Simulation summary

Q: What does r2SCAN+rVV10 give for zinc-blende-type AlN alloyed with Lu at a cation fraction of 41.7% (σ = 0, single SQS configuration, Al28Lu20N48)?
A: The Q_Bader(Al), mean is 2.48 e, the Q_Bader(Lu), mean is 1.90 e and the Q_Bader(N), mean is -2.23 e.